First-principles data

compound; system; functional; remark; base-10 logarithm of the high-pressure-limit probability of reaction per collision at 100 °C; base-10 logarithm of the high-pressure-limit probability of reaction per collision at 200 °C; base-10 logarithm of the high-pressure-limit probability of reaction per collision at 300 °C; base-10 logarithm of the high-pressure-limit probability of reaction per collision at 400 °C
the gas-phase protolysis RuF5 + CH3CH(CH3)OH → Ru(CH3CH(CH3)O)F4 + HF; -; transition-state theory with Eckart tunneling on ωB97M-V//ωB97X-D3(BJ); "this method missed its lab check on rates; in ωB97M-V at 300 °C it's limited by collisions, so only an upper bound; overstated, as the saddle lies below the reactants"; 0.0; 0.0; 0.0; 0.0
gas-phase proton-transfer reaction Ta(CH₃)₃Cl₂ + CH₃SH → Ta(CH₃S)(CH₃)₂Cl₂ + CH₄; -; transition-state theory with Eckart tunneling on ωB97M-V//ωB97X-D3(BJ); this method missed its lab check on rates; -15.1; -13.2; -11.9; -11.0
gas-phase protolysis TaH2(CH3O)Cp2 + CH3OH → TaH(CH3O)2Cp2 + H2; -; transition-state theory with Eckart tunneling on ωB97M-V//ωB97X-D3(BJ); "this method missed its lab check on rates; part of the path wasn't followed, so the barrier may be higher"; -17.1; -14.6; -13.0; -11.8
gas-phase ligand exchange MoH2(EtCp)2 + SiH3N(CH3)2 → MoH(N(CH3)2)(EtCp)2 + SiH4; -; transition-state theory with Eckart tunneling on ωB97M-V//ωB97X-D3(BJ); "not checked against measurements; part of the path wasn't followed, so the barrier may be higher"; -38.7; -32.2; -28.0; -25.0
gas-phase proton-transfer reaction AlH(CH₃)₂ + HBr → AlH(CH₃)Br + CH₄; -; transition-state theory with Eckart tunneling on ωB97M-V//ωB97X-D3(BJ); this method missed its lab check on rates; -4.4; -4.3; -4.1; -4.0
gas-phase oxidative addition of HCl at Ir(hfac)(CO)₂ to form IrH(hfac)Cl(CO)₂; hfac: hexafluoroacetylacetonate; transition-state theory with Eckart tunneling on ωB97M-V//ωB97X-D3(BJ); "this method missed its lab check on rates; may be far slower at low pressure"; -15.2; -12.9; -11.3; -10.2
gas-phase abstraction Cu(P(CH3)3)Cp + Cl → Cu(P(CH2)(CH3)2)Cp + HCl; -; transition-state theory with Eckart tunneling on ωB97M-V//ωB97X-D3(BJ); "not checked against measurements; overstated, as the saddle lies below the reactants; the pair may be trapped as a complex"; -0.4; -0.8; -1.1; -1.3
the gas-phase ligand exchange RuHCl(CO)3 + SiH4 → RuH2(CO)3 + SiH3Cl; -; transition-state theory with Eckart tunneling on ωB97M-V//ωB97X-D3(BJ); "not checked against measurements; overstated, as the saddle lies below the reactants"; -5.4; -5.2; -5.1; -5.0
Zr(N(CH₃)₂)4(g) + CH₃(g) → Zr(CH₃NCH₂)(N(CH₃)₂)3(g) + CH₄(g); -; transition-state theory with Eckart tunneling on ωB97M-V//ωB97X-D3(BJ); not checked against measurements; -7.7; -7.0; -6.4; -6.0
gas-phase abstraction Mo((CH3)3CN)2(N(CH3)2)2 + OH → Mo(CH3C(CH2)(CH3)N)((CH3)3CN)(N(CH3)2)2 + H2O; -; transition-state theory with Eckart tunneling on ωB97M-V//ωB97X-D3(BJ); "not checked against measurements; overstated, as the saddle lies below the reactants"; -3.2; -3.5; -3.7; -3.8
gas-phase exchange Mo(CH2CHCH2)Cp(CO)2 + TiCl₄ = MoCpCl(CO)2 + Ti(CH₂CHCH₂)Cl₃; -; transition-state theory with Eckart tunneling on ωB97M-V//ωB97X-D3(BJ); not checked against measurements; -24.3; -20.5; -18.0; -16.2
the gas-phase oxidative addition Co(CO)3 + CH3OH → CoH(CH3O)(CO)3; -; transition-state theory with Eckart tunneling on ωB97M-V//ωB97X-D3(BJ); "this method missed its lab check on rates; may be far slower at low pressure"; -17.7; -15.0; -13.1; -11.8
the gas-phase ligand exchange WH3(O)Cl + SiH4 → WH4(O) + SiH3Cl; -; transition-state theory with Eckart tunneling on ωB97M-V//ωB97X-D3(BJ); not checked against measurements; -14.7; -12.5; -11.0; -10.0
gas-phase proton-transfer reaction BClI₂ + HI → BI₃ + HCl; -; transition-state theory with Eckart tunneling on ωB97M-V//ωB97X-D3(BJ); this method missed its lab check on rates; -18.8; -15.7; -13.7; -12.2
gas-phase ligand exchange SiH2I2 + Al(N(CH3)2)3 → SiHI2N(CH3)2 + AlH(N(CH3)2)2; -; transition-state theory with Eckart tunneling on ωB97M-V//ωB97X-D3(BJ); "not checked against measurements; part of the path wasn't followed, so the barrier may be higher; a far lower saddle may exist; overstated, as the saddle lies below the reactants"; -5.4; -5.6; -5.7; -5.8
vapor-phase conversion of MoBr₄ and SiH₂Cl₂ into MoHBr₃ and SiHBrCl₂ by exchange of ligands; -; transition-state theory with Eckart tunneling on ωB97M-V//ωB97X-D3(BJ); "not checked against measurements; part of the path wasn't followed, so the barrier may be higher"; -18.3; -15.6; -13.8; -12.5
gas-phase protolysis Ru(CH3)Cp(CO)2 + CH3OH → Ru(CH3O)Cp(CO)2 + CH4; -; transition-state theory with Eckart tunneling on ωB97M-V//ωB97X-D3(BJ); this method missed its lab check on rates; -26.6; -22.2; -19.3; -17.3
vapor-phase conversion of WOCl₄ and Ga(CH₃)₃ into WO(CH₃)Cl₃ and Ga(CH₃)₂Cl by exchange of ligands; -; transition-state theory with Eckart tunneling on ωB97M-V//ωB97X-D3(BJ); "not checked against measurements; one step's saddle wasn't found in DFT; overstated, as the saddle lies below the reactants"; -5.9; -5.9; -5.9; -5.8
vapor-phase conversion of TiBr₄ and GeH₄ into TiHBr₃ and GeH₃Br by exchange of ligands; -; transition-state theory with Eckart tunneling on ωB97M-V//ωB97X-D3(BJ); not checked against measurements; -22.5; -18.4; -15.8; -13.9
vapor-phase conversion of TaI₅ and TiCl₄ into TaClI₄ and TiCl₃I by exchange of ligands; -; transition-state theory with Eckart tunneling on ωB97M-V//ωB97X-D3(BJ); "not checked against measurements; overstated, as the saddle lies below the reactants"; -4.2; -4.6; -4.9; -5.1
the gas-phase protolysis NiCp(NO) + HCl → NiCl(NO) + CpH; -; transition-state theory with Eckart tunneling on ωB97M-V//ωB97X-D3(BJ); "this method missed its lab check on rates; spin-contaminated; part of the path wasn't followed, so the barrier may be higher; a lower saddle may exist"; -13.4; -11.1; -9.5; -8.5
vapor-phase conversion of SiHF₃ and SiH₄ into SiH₂F₂ and SiH₃F by exchange of ligands; -; transition-state theory with Eckart tunneling on ωB97M-V//ωB97X-D3(BJ); not checked against measurements; -28.1; -22.9; -19.5; -17.1
the gas-phase protolysis TaBr4I + HI → TaBr3I2 + HBr; -; transition-state theory with Eckart tunneling on ωB97M-V//ωB97X-D3(BJ); this method missed its lab check on rates; -8.7; -7.8; -7.2; -6.8
gas-phase proton-transfer reaction Ta(NH₂)Cl₄ + NH₃ → Ta(NH₂)₂Cl₃ + HCl; -; transition-state theory with Eckart tunneling on ωB97M-V//ωB97X-D3(BJ); this method missed its lab check on rates; -10.5; -9.2; -8.3; -7.6
gas-phase proton-transfer reaction Al(CH₃)(OH)Cl + H₂O → Al(OH)₂Cl + CH₄; -; transition-state theory with Eckart tunneling on ωB97M-V//ωB97X-D3(BJ); this method missed its lab check on rates; -4.3; -4.3; -4.3; -4.3
PtCl₂(CO)₂ + HBr → PtHBrCl₂(CO)₂ (gas phase, oxidative addition); -; transition-state theory with Eckart tunneling on ωB97M-V//ωB97X-D3(BJ); "this method missed its lab check on rates; may be far slower at low pressure"; -27.0; -22.2; -19.0; -16.8
gas-phase proton-transfer reaction Sn(CH₃)₃(OH) + H₂O → Sn(CH₃)₂(OH)₂ + CH₄; -; transition-state theory with Eckart tunneling on ωB97M-V//ωB97X-D3(BJ); this method missed its lab check on rates; -22.4; -18.8; -16.4; -14.6
the gas-phase oxidative addition Ir(acac)(cod) + CH3OH → IrH(CH3O)(acac)(cod); acac: acetylacetonate, cod: 1,5-cyclooctadiene; transition-state theory with Eckart tunneling on ωB97M-V//ωB97X-D3(BJ); "this method missed its lab check on rates; may be far slower at low pressure"; -23.8; -20.0; -17.5; -15.7
gas-phase abstraction Co(EtCp)2 + OH → Co(cyclo[C(CH2CH2)CHCHCHCH])(EtCp) + H2O; -; transition-state theory with Eckart tunneling on ωB97M-V//ωB97X-D3(BJ); not checked against measurements; -3.6; -3.6; -3.6; -3.7
gas-phase proton-transfer reaction Ta(NH₂)₂F₃ + NH₃ → Ta(NH₂)₃F₂ + HF; -; transition-state theory with Eckart tunneling on ωB97M-V//ωB97X-D3(BJ); this method missed its lab check on rates; -13.6; -11.7; -10.5; -9.6
the gas-phase protolysis Pt(CH3)2(CO)2 + HBr → Pt(CH3)Br(CO)2 + CH4; -; transition-state theory with Eckart tunneling on ωB97M-V//ωB97X-D3(BJ); this method missed its lab check on rates; -13.8; -11.8; -10.5; -9.5
the gas-phase protolysis Ni(EtCp)2 + HCOOH → Ni(EtCp)(HCOO) + EtCpH; EtCpH: 1-ethylcyclopentadiene; transition-state theory with Eckart tunneling on ωB97M-V//ωB97X-D3(BJ); this method missed its lab check on rates; -14.1; -12.5; -11.3; -10.5